Calculations on a vanadium substitutional on Mg in MgO (#225) (charge +1, spin 1, about D4h symmetry, nucleus: O with 1 V at 2.08 Å and 5 Mg at 2.11 to 2.14 Å, 2.08 Å from the atom with the most spin, mean of 2 alike) with r²SCAN on HSE06 geometries (remark: in a test radical the isotropic part was over 25% off the all-electron value) yield a ¹⁷O A$_{iso}$ of -2.26 MHz and an anisotropic ¹⁷O hyperfine coupling constant b (A∥ = a + 2b) of 1.40 MHz.
Calculations on the reaction O-H* + GeCl4 → O-GeCl3* + HCl (first ligand exchange) on (0001) surface of α-Al$_2$O$_3$, hydroxylated with 15.3 bridging OH per nm² (1.37 nm² surface cell) with HSE06-D3(BJ)//r²SCAN+rVV10 (remark: not checked against measurements) yield a binding energy of the reactant to the surface (negative if bound) of -0.62 eV, a reaction energy with reactants and products at infinite separation of -0.06 eV and a reaction energy from separated reactants to separated products at the most favorable site found of -0.38 eV.
With HSE06-D3(BJ) on r²SCAN+rVV10 geometries, we obtain for a 5-layer stack of InSe in AbbA CaaC AbbA BccB CaaC stacking (registry given bottom first, anions in caps) (remark: not checked against measurements) a change in electrostatic potential from the bottom vacuum to the top vacuum of 1.6 mV and a perpendicular 2D polarization P$_⊥$ (positive from bottom to top) of 0.014 pC/m.
With RPBE//r²SCAN+rVV10, we obtain for the etch step (*O)SiCl3 + HCl(g) + H2O(g) → *OH + H2O(g) + SiCl4(g) (HCl breaking the last Si-O back bond, with H2O as the proton's relay; once the site has reacted with 2 HCl) on (101) surface of α-cristobalite SiO$_2$ with a single-silanol density of 4.9 nm⁻² (1.63 nm² supercell) (remark: r2SCAN+rVV10 missed its lab check on barriers; a higher saddle may lie on the way; the saddle covers only a later part of the step; the saddle covers only part of the step) a transition state energy E$_{TS}$ referenced to the free reactants of 2.05 eV and a backward barrier from the surface-bound products of 2.38 eV.
With HSE06 + one-dimensional multiphonon theory, we obtain for a defect pair of a Cd substitutional on Ga and a Mg substitutional on Ga in wurtzite GaN (spin magnetic moments of 1 and 0 μB in charge states -1 and -2, respectively) (remark: the pair isn't bound at some charges; from an extrapolated curve; other routes probably dominate; such values missed their lab check badly, and real capture can be far faster) a direct multiphonon hole capture cross-section at 300 K, charge state -2 of 5.3e-17 cm², a direct multiphonon hole capture cross-section at 150 K, charge state -2 of 5.1e-17 cm², a direct multiphonon hole capture cross-section at 450 K, charge state -2 of 8.2e-17 cm², a C$_p$ (300 K, direct multiphonon capture, defect charge q = -2 before capture) of 5.3e-10 cm³/s and a local Arrhenius activation energy of the cross-section for capturing a hole at charge -2, near 300 K of 0.02 eV.
With HSE06 on r²SCAN geometries, we obtain for a Zn atom (bonded to 4 O at 1.82 to 2.00 Å) in amorphous In-Ga-Zn oxide (In:Ga:Zn = 3:1:1) (defect-free, quenched sample 6) (remark: such values missed their lab check; a learned potential made the glass) a zinc-67 quadrupolar coupling C_Q of -27.6 MHz.
With HISS, we obtain for a regular As–As bond with an extra N near the interface of As-terminated In$_{0.5}$Ga$_{0.5}$As(001) capped by Al$_2$O$_3$ (top interface Al$_2$O$_3$/In$_{0.5}$Ga$_{0.5}$As(001) with As termination, no. 1, 1.2 Å on the In$_{0.5}$Ga$_{0.5}$As side) (remark: one site in one model; shallow levels aren't counted; includes a wider rearrangement of the stack) a preferred charge state in the p-type limit (Fermi level at the In$_{0.5}$Ga$_{0.5}$As VBM) of 1 e and a stable charge state at the CBM of In$_{0.5}$Ga$_{0.5}$As of -1 e.
Calculations on an O atom (bonded to 1 In, 1 Ga and 1 Zn; 3.74 Å from the defect) at interstitial H (charge -1; as H on metal; nearest metals Ga at 1.8 Å, In at 1.9 Å, Ga at 3.1 Å, Ga at 3.3 Å and Ga at 3.3 Å) in amorphous In-Ga-Zn oxide (In:Ga:Zn = 1:3:2) with r²SCAN (remark: such values missed their lab check; a learned potential made the glass; usually not the lowest form at this charge; includes a lasting rearrangement of the glass) yield a C_Q (e²qQ/h) of ¹⁷O of -5.34 MHz and an asymmetry η$_Q$ of the quadrupole coupling tensor of 0.87.
With RPBE//rev-vdW-DF2, we obtain for H$_2$O$_2$(ads) on Mo(110) with an initial EtCp coverage of 2.3 per nm² (1.75 nm² surface supercell) (remark: the same calculation in rev-vdW-DF2 missed its lab check on clean surfaces; an adsorbed state may be short-lived) a binding energy to the surface (negative if bound) of 0.06 eV.
Calculations on a Fe interstitial in wurtzite ZnO (#186) (q = +3, 5 unpaired spins) with HSE06 yield a distance between Fe and its nearest Zn neighbour of 2.61 Å and a k$_{stretch}$(Fe–Zn) for the nearest Zn of 4.7 eV/Å².
With PBEsol on r²SCAN geometries, we obtain for Fe migration by the vacancy mechanism in RhAl (Pm-3m) (on Al's site, paired with a vacancy of Al) (remark: not checked against measurements) a binding energy of the solute–vacancy pair (positive values mean binding) of -0.04 eV.
Calculations on a near-interface V_Si at SiO$_2$/relaxed Si$_{0.5}$Ge$_{0.5}$(001) (0.8 Å into the Si0.5Ge0.5 from interface 2, at a site bonded to 1 Ge + 2 O + 1 Si) with HSE06 (remark: one site in one model; shallow levels aren't counted; the defect moves or rebonds away from this site) yield a preferred charge state in the p-type limit (Fermi level at the Si$_{0.5}$Ge$_{0.5}$ VBM) of 0.00 e and a stable charge state at the CBM of Si$_{0.5}$Ge$_{0.5}$ of -2 e.
Calculations on the band of the bend of IrH bonded to 9 Ir and Si (the higher in wavenumber of 2 such; one mode per cell) at the reacting site after the step SiH3* → SiH2* + H* (earlier: SiH4 dissociates at its bond to H) on bare iridium (111) substrate (1.0 nm² supercell) with rev-vdW-DF2 (remark: not checked against measurements; one H had left the Si atom beforehand, which the equation doesn't show; the product may have lower forms) yield an infrared intensity per cell for polarization perpendicular to the surface of 0.3 km/mol.
With r²SCAN+rVV10, we obtain for the reaction Hf-O + H2S → Hf-SH + H-O of one molecule with one Hf-O bond in glassy HfSiO$_4$ (scissile bond 2 Å, one site picked for a low-lying TS, Hf reaction center bound to 6 O, departing O bound to 1 Si and 1 Hf at 164° from the scissile bond) (remark: this method missed its lab check on reaction energies; a learned potential made the glass; other bonds change too; the search is unsure in glasses with a metal; the attacked bond doesn't fully break) a reaction free energy (25 °C, 1 bar of each gas) of 0.01 eV, a reaction free energy (400 °C, 1 bar of each gas) of 0.64 eV and a reaction free energy (900 °C, 1 bar of each gas) of 1.45 eV.
With r²SCAN, we obtain for an O atom (bonded to 1 In and 2 Ga; 2.78 Å from the defect) at an O vacancy holding one H (charge +1; as H on metal; the missing O was bonded to 1 In and 3 Ga; nearest metals Ga at 1.9 Å, Ga at 1.9 Å, Ga at 2.4 Å, In at 2.7 Å and Ga at 3.2 Å) in indium gallium oxide (amorphous, 1 In per 2 Ga) (remark: such values missed their lab check; a learned potential made the glass) a C_Q (e²qQ/h) of ¹⁷O of 4.13 MHz and an asymmetry η$_Q$ of the quadrupole coupling tensor of 0.60.
Calculations on FE KNbO$_3$ (tetragonal, P4mm, (001) orientation) between the Ir-terminated faces of two IrAl(001) electrodes shorted together (16 cation planes thick, ending in NbO2 below and KO above, CsCl-type IrAl strained to fit the film, abrupt single-domain model, polarized toward the top interface, reached by spontaneous reversal from the opposite polarity) with PBEsol with a finer k-mesh on r²SCAN+rVV10 geometries (remark: the same calculation in HSE06 missed its lab check; the electrode is strained by up to 6.1%; sensitive to the k-mesh; carriers spilled into the film in r2SCAN+rVV10, so barriers and fields reflect a pinned band edge, not the interface) yield an electron Schottky barrier height with polarization pointing away from the interface of 0.06 eV, a φ$_{Bn}$ at the interface where P points from the film into the electrode of -0.16 eV, a p-type Schottky barrier with polarisation pointing away from the interface of 1.49 eV and a hole Schottky barrier height with polarization pointing toward the interface of 1.71 eV.